First-principles data

r2SCAN meta-GGA predicts that Hf-site Li in baddeleyite-type hafnium oxide (charge state -1) has a Q_O (Bader, single atom at r = 1.9 Å from the defect centre) of -1.27 e, a Q_O (Bader, single atom at r = 2.0 Å from the defect centre) of -1.33 e, a Q_O (Bader, single atom at r = 2.1 Å from the defect centre) of -0.71 e, a Q_O (Bader, single atom at r = 2.2 Å from the defect centre) of -1.33 e, a Q_O (Bader, single atom at r = 2.3 Å from the defect centre) of -0.75 e and a Q_O (Bader, single atom at r = 2.5 Å from the defect centre) of -1.32 e. r²SCAN on r²SCAN+rVV10 geometries predicts that a surface O atom (bonded to H and Al, and to Si of the adsorbate; 0.1 Å below the adsorbate-free surface's top heavy atom) beside intact adsorbed SiH2I2 on amorphous Al2O3 with 7.2 OH groups/nm² (θ = 0.90 nm⁻²) (remark: one small patch, and a learned potential made the glass; the surface is metastable, as it has a lower form; partly dissociated, with a bond stretched by over 18%; a bond of the surface opens) has a ground-state q_Bader(O) of -1.50 e and an O Bader charge (core-hole state, incl. hole charge) of -0.91 e.